{"compound": "TiRhIrZn", "space_group": "F-43m", "system": "(100) surface, ending in RhIr over TiZn", "method": "r2SCAN", "work function [eV]": 4.4}
{"compound": "ScMn6Ge6 (0001) surface", "space_group": "P6/mmm", "system": "Ge-terminated, with 3 Mn beneath", "method": "r2SCAN", "work function [eV]": 4.6}
{"compound": "Ti8C2N3 (110) surface", "space_group": "C2/m", "system": "terminated by 2 Ti, with CN beneath", "method": "r2SCAN", "work function [eV]": 3.3}
{"compound": "Pr3InO (111) surface", "space_group": "Pm-3m", "system": "terminated by half a plane of O, with Pr3In beneath", "method": "r2SCAN", "work function [eV]": 3.4}
{"compound": "Sc3FeC4 (101) surface", "space_group": "Immm", "system": "Sc-terminated, with 2 C beneath", "method": "r2SCAN", "work function [eV]": 2.1}
{"compound": "YScAg2Sn2 (10-12) surface", "space_group": "P3m1", "system": "Sn-terminated, with YScAg beneath", "method": "r2SCAN", "work function [eV]": 4.2}
{"compound": "Mg3Ir3Si8 (100) surface", "space_group": "F-43m", "system": "terminated by 2 Mg, with 2 Si beneath", "method": "r2SCAN", "work function [eV]": 3.6}
{"compound": "ZnIn4Ga (110) surface", "space_group": "I422", "system": "terminated by half a plane of In, with In beneath", "method": "r2SCAN", "work function [eV]": 4.0}
{"compound": "Sc2CrB6 (100) surface", "space_group": "Pbam", "system": "B-terminated, with half a plane of B and Sc beneath", "method": "r2SCAN", "work function [eV]": 4.4}
{"compound": "Rb", "space_group": "Im-3m", "system": "(100) surface, ending in Rb over Rb", "experiment": "Rb (A2 (bcc), Im-3m): work function 2.13 eV (thermionic emission)", "method": "r2SCAN", "work function [eV]": 2.0}
{"compound": "Sr5Cd2Sb5F (001) surface", "space_group": "Cmcm", "system": "Sr-terminated, with Cd beneath", "method": "r2SCAN+rVV10", "work function [eV]": 2.3}
{"compound": "Sr3YMg4", "space_group": "P4/mmm", "system": "(100) surface, ending in half a plane of Mg over Sr3Y", "method": "r2SCAN", "work function [eV]": 3.1}